Simulation summary

Compound & Space group & System & Functional & Remark & Result \\
\hline
fluorinated m-HfO$_2$(-111) (18.3 F/nm²) & - & one impact of a neutral 50 eV Ar atom, incident along the normal, aimed at a point 0.1 Å from the middle of the widest gap between the top atoms, on a line that passes 1.73 Å from F 1.0 Å above the top and 1.85 Å from F 0.3 Å above the top, slab at 0 K & r2SCAN molecular dynamics & the total energy wasn't well conserved; one trajectory, not a mean & kinetic energy of the remaining atoms at the end of the simulation (534 fs) 7.35 eV; ΔPE at the last time step (534 fs) 10.53 eV; accumulated damping loss E$_{damp}$ to the surrounding solid at the last time step (t = 534 fs) 19.00 eV \\
Rh & Fm-3m, cubic & cleavage fracture along a (111) sheet of H_i defects, 15.99 H per nm² or 1 per primitive cell of the plane, neutral cell, cut between atomic planes 2.19 Å apart & RPBE on rescaled r2SCAN geometries & not checked against measurements & W$_{sep}$(with H) − W$_{sep}$(pure) per H atom for rigid cleavage -0.50 eV; critical stress σ$_c$ for rigid cleavage, estimated at the r²SCAN peak-stress opening 23.2 GPa; relative change in peak traction compared with the pure crystal, estimated at the r2SCAN peak opening -21.5 % \\
amorphous In-Zn oxide (In:Zn = 5:1) & - & In atom (bonded to 6 O; 3.32 Å from the defect) at an O vacancy with one H 2.1 Å away (charge -1; as H on metal; the missing O was bonded to 3 In; the metals nearest to the vacant site are In at 1.7 Å, In at 1.8 Å, In at 2.2 Å, In at 3.6 Å and In at 3.9 Å) & HSE06 on r2SCAN geometries & such values missed their lab check, which had only other elements; a learned potential made the glass; the structure isn't a minimum in HSE06; metals trap two of the electrons, and in HSE06 such forms are almost never as stable as charge +1 & C_Q (e²qQ/h) of ¹¹⁵In 294 MHz \\
CH$_3$CHOH adsorbed on a (111) iridium surface already carrying 1.9 ethylcyclopentadienyl ligands per square nanometer & - & 1.61 nm² cell & rev-vdW-DF2 & - & net Bader charge of the adsorbate -0.14 e; ΔΦ$_{ads}$ -0.02 eV; maximum harmonic vibrational wavenumber of the adsorbate 3359 cm-1 \\
reaction MoO2(acac)2(g) + 11 N2H4(g) → Mo(s) + 4 HCN(g) + 6 CO(g) + 18 NH3(g) & - & acac: acetylacetonate & ωB97M-V with measured sublimation enthalpies & this method missed its lab check & Δ$_r$H(298 K) -7.83 eV \\
ligand-exchange pathway from SnH$_3$(CH$_3$) + BH$_3$ to SnH$_4$ + BH$_2$CH$_3$ in the gas phase & - & - & ωB97X-D3(BJ) & - & ΔS‡ (298 K, 1 bar, singlet path, vs. separated reactants) -140.9 J/(mol K); zero-point energy correction to the activation enthalpy from separated reactants (singlet pathway) 13.6 kJ mol⁻¹ \\
gaseous BMe3(OH2) & - & name: aquatrimethylboron & G0W0@ωB97X-D3(BJ)//ωB97X-D3(BJ) & not checked against measurements & E$_B$ of occupied level 10 (numbered from the HOMO, degenerate levels grouped) 21.5 eV; E$_B$ of occupied level 11 (numbered from the HOMO, degenerate levels grouped) 22.7 eV; E$_B$ of occupied level 12 (numbered from the HOMO, degenerate levels grouped) 33.7 eV \\
hydroxylated α-Al2O3(0001), with 15.3 bridging OH per nm² & - & band of the antisymmetric Mo-O stretch of O bonded to two Al and Mo (mixed with the skeletal bend at Al bonded to six O; one mode per cell) at the reacting site before the step O-H* + (O)2MoF4* → (O)3MoF3* + HF (earlier: MoF6 binds at O-H and loses F as HF, then the grafted group loses F as HF to another O-H), 1.4 nm² cell & r2SCAN+rVV10 & - & average bond length for the stretching mode 1.849 Å; Cartesian harmonic force constant k coupling the two atoms along their bond 18.1 eV/Å² \\
Ga-on-Ti substitution at the (101) wall between head-to-tail 90° domains in tetragonal PbTiO$_3$ & - & charge -1, defect at (0.5, 0.5, 0.5) of the non-polar parent's cell, one defect per 89 Å² of wall & r2SCAN+rVV10 & - & shortest bond length of Ga at its most favourable position at the domain wall 1.89 Å; Bader charge of Ga at its most stable site at the domain wall 2.00 e; shortest Ga bond length in the preferred domain 1.86 Å; net Bader charge of Ga in the lower-energy domain 1.99 e \\
AlN(111) surface & F-43m, cubic & 20.2 Å slab, with a stepped cut in a cell of 6.18 × 6.18 Å at 60°, on one of the slab's two faces, for the Al atom 2.41 Å below the outermost atom & r2SCAN meta-GGA & may depend on the slab's thickness & Bader effective charge Q 2.40 e; nearest Al–N separation 1.81 Å \\
SnSSe(Se-Sn-S)/SnS$_2$ in AbC AbC stacking, SnSSe on top and its atoms listed from the bottom & - & sites lettered from the bottom, anions in capitals, strained to a common lattice & r2SCAN+rVV10 & not checked against measurements & zone-center VBM energy with the top-side vacuum level set to zero -6.544 eV; proportion of the valence-band-edge state localised in layer 1 from the bottom 0.00 %; proportion of the valence-band-edge state localised in layer 2 from the bottom 100 %; CBM at M vs. vacuum (top surface) -5.461 eV; layer 1 character of the conduction-band minimum (bottom layer = 1) 88 %; layer 2 character of the conduction-band minimum (bottom layer = 1) 12 % \\
TiZrPb$_2$O$_6$ & R3m, rhombohedral & substitutional P on the O site, on the 9b site with 1 Zr + 1 Ti + 1 Pb neighbours at a mean 2.19 Å, with the pure elements as reservoirs & rev-vdW-DF2 with HSE06 band edges & an unsure finite-size correction; not checked against measurements & midgap formation energy 4.40 eV; equilibrium charge state for a mid-gap Fermi level 7 e \\
aqueous cleavage of the Ge-Ge bond of Ge(OH)$_3$-GeH$_3$ (a cluster model of germanium) by HF with H$_3$O⁺ & - & 3 further explicit waters, etchant at 1 mol/L, its parts already together, associative path & PBE0-D3(BJ)/SMD//B3LYP-D4 & this method missed its lab check; ωB97M-V's barriers for Ge and SiGe are far above those from measured etch rates & Gibbs free energy of activation ΔG‡ at 25 °C for the greatest climb from the reactants or any previously reached minimum 174.2 kJ mol⁻¹; base-10 logarithm of the per-bond Eyring rate in s⁻¹ at 25 °C and a pre-associated etchant concentration of 1 mol L⁻¹ -17.7 \\
bare MgO(100) & - & ordered monolayer of the thiol C10H5F17S (R-SH → RS* + H*, R = 1H,1H,2H,2H-perfluorodecyl, H* on a surface anion), 3.79 molecules per nm², 2 per cell & r2SCAN+rVV10 on rev-vdW-DF2 geometries & this kind of calculation missed its lab check; such changes were mostly too negative; protons moved, so the layer isn't quite the equation's product & work function shift relative to the uncoated surface, from the vacuum potential step in the absence of band bending 2.14 eV \\
the gas-phase dissociative electron attachment e⁻ + Fe(CO)3(PF3) → Fe(CO)2(PF3)⁻ + CO & - & - & PBE0-D3(BJ)//ωB97X-D3(BJ) & not checked against measurements; the double hybrid and the other functionals disagree; a ground state's spin is unsure & minimum energy thermochemically required for the reaction at 0 K -0.19 eV \\
amorphous Ga$_2$O$_3$ & - & Ga atom (bonded to 4 O; 3.32 Å from the defect) at an O vacancy holding one H (charge +1; as H on metal; the missing O was bonded to 3 Ga; nearest metals Ga at 1.8 Å, Ga at 2.1 Å, Ga at 2.4 Å, Ga at 3.2 Å and Ga at 3.5 Å) & r2SCAN meta-GGA & not checked against measurements; a learned potential made the glass; without the cell's charged background, about 0.2 eV higher per unit of positive charge; with the core hole its sign may differ & initial-state Ga 1s core-level shift (CLS) from the mean Ga binding energy in the defect-free film 0.27 eV; initial-state contribution to the Ga 1s binding energy shift, referenced to the same atom with no defect present 0.14 eV \\
amorphous oxide with a metal composition of In:Ga:Zn = 5:1:6 & - & In atom (bonded to 5 O; 3.72 Å from the defect) at an O vacancy holding one H (charge -1; as H on metal; the missing O was bonded to 2 In and 1 Ga; nearest metals Ga at 1.6 Å, In at 1.7 Å, In at 2.4 Å, Zn at 3.3 Å and Zn at 3.7 Å) & r2SCAN meta-GGA & not checked against measurements; a learned potential made the glass; it may ionize in a larger cell; metals trap two of the electrons, and in HSE06 such forms are almost never as stable as charge +1; without the cell's charged background, about 0.2 eV higher per unit of positive charge; with the core hole its sign may differ & initial-state In 1s core-level shift (CLS) from the mean In binding energy in the defect-free film 0.12 eV; initial-state contribution to the In 1s binding energy shift, referenced to the same atom with no defect present 0.04 eV \\
ZnGaInO$_4$ & P2/m, monoclinic & complex formed by substitutional N on the O site and H at an interstitial site, with its cations ordered, on the O site with 2 Ga + 2 Zn neighbours at a mean 2.03 Å, net spin 1 μB at charge +1 and 0 μB at charge 0, in a metastable form at charge +1 & DD-r2SCAN & one charge is never the lowest (negative U); the pair isn't bound at some charges; such values missed their lab check & E$_{rel}$ (q = +1, from the q = 0 geometry) 1.05 eV; Huang-Rhys parameter for charge state +1, from the relaxed geometry of charge state 0 29; effective phonon frequency ħΩ for charge state +1 in the +1/0 configuration coordinate diagram 31 meV; E$_{rel}$ (q = 0, from the q = +1 geometry) 1.66 eV; Huang-Rhys parameter for charge state 0, from the relaxed geometry of charge state +1 41; effective phonon frequency ħΩ for charge state 0 in the +1/0 configuration coordinate diagram 38 meV \\
Si3Ge (P-4m2) with In on 0.521% of the Si sites (1.9×10²⁰ cm⁻³) & - & ordered alloy, periodic array of neutral dopants, site beside 2 Si and 2 Ge, at the undoped r2SCAN lattice, site symmetry mm2, no spin-orbit coupling & TASK on r2SCAN geometries & not checked against measurements; another form is close in energy, and other methods may prefer it & undoped-host energy of the Γ–Z conduction valley 0.33 of the way from Γ toward Z, measured from the CBM 0.254 eV; shift on doping of the conduction valley located 0.33 of the way from Γ to Z relative to the conduction band minimum 0.002 eV \\
YAG (Y3Al5O12) & Ia-3d & Au on Y's site & HSE06 hybrid DFT & spin-orbit coupling matters here, and is left out; less sure for a partly filled d or f shell; the carriers may be the host's own; a charge may not be stable; the host's gap may be too narrow & (2+/+) double donor level above the valence band 0.37 eV; (2+/+) double donor level below the conduction band 5.92 eV \\
bare Si(111), with adatoms and rest atoms (2×2) & - & surface Si atom (bonded to 3 Si, and to Hf of the adsorbate; 1.0 Å below the adsorbate-free surface's top heavy atom) beside intact adsorbed HfCl4, coverage 0.65 per nm² & r2SCAN+rVV10 & the real surface's full reconstruction is left out; partly dissociated, with a bond stretched by over 18%; at best metastable, as a reacted form is lower & minimum bond distance r$_{min}$(Si–Si) 2.34 Å; longest Si–Si bond length 2.36 Å; Si(surface)-Hf(adsorbate) bond distance 2.73 Å \\
HfZrO4 & Pc & La on Zr's site next to Ti on Hf's site, polar orthorhombic phase, Hf and Zr in alternate (001) planes, charge -2, spin 1/2, about C1 symmetry, nucleus: Ti with 7 O at 1.92 to 2.48 Å, part of the defect and with the most spin & HSE06 hybrid DFT & transition-metal guests' couplings missed their lab check; much of the isotropic part may be the PAW potential's error; the orbital term is left out, and may be large & smallest-magnitude principal value of the ⁴⁷Ti hyperfine tensor 18.8 MHz; ⁴⁷Ti principal hyperfine coupling constant (intermediate in magnitude) 41.9 MHz; ⁴⁷Ti hyperfine matrix eigenvalue with the largest absolute value 80.1 MHz; core contribution to A$_{iso}$(⁴⁷Ti) 61.0 MHz \\
decomposition of adsorbed SiH$_2$Cl$_2$ to adsorbed SiH$_2$Cl and adsorbed Cl on silicon-terminated Mo$_3$Si(110) with 8.9 preadsorbed silicon atoms per square nanometer & - & 1.35 nm² cell & r2SCAN+rVV10//rev-vdW-DF2 & the same calculation in rev-vdW-DF2 missed its lab check on clean surfaces' barriers & activation energy (E$_a$) relative to the adsorbed reactant state 0.68 eV; reverse activation barrier from the separately adsorbed products 1.69 eV; transition-state energy referenced to the vapour-phase reactant 0.24 eV \\
zinc-blende ZnSe & F-43m, cubic & H at an interstitial site, net spin 1 μB at charge 0 and 0 μB at charge -1 & r2SCAN meta-GGA & one charge is never the lowest (negative U) & ΔQ (0/-1) 7.98 amu^½ Å; ΔR$_{max}$ between charge states 0 and -1 0.61 Å \\